{"formula": "reaction MoCpN(CO)* → MoCpN* + CO* on Mo(110) precovered with 10.7 O per nm²", "case": "cell cross-section 1.12 nm^2", "xc": "RPBE//rev-vdW-DF2", "remark": "the layer has a lower arrangement that the search missed; the barrier may be far too high, as the path may not begin at the reactant's lowest pose; the layer rearranges into a higher form than its reference, and a lower one may exist; the clean surface was searched harder than the layer; it binds differently on the clean surface", "transition-state destabilization relative to the clean surface, both energies referenced to the gas (positive = less stable) [eV]": 2.35}
{"formula": "(CH3)3CNH2* → CH3C(CH2)(CH3)NH2* + H*, Ru(0001), 3.1 Me-amd nm⁻² precoverage", "case": "1.59 nm² cell, Me-amd: N,N'-dimethylacetamidinate", "xc": "r2SCAN+rVV10//rev-vdW-DF2", "remark": "the same calculation in rev-vdW-DF2 missed its lab check on clean surfaces' barriers; it binds differently on the clean surface; the clean surface's cell may differ in width", "transition-state destabilization relative to the clean surface, both energies referenced to the gas (positive = less stable) [eV]": 1.56}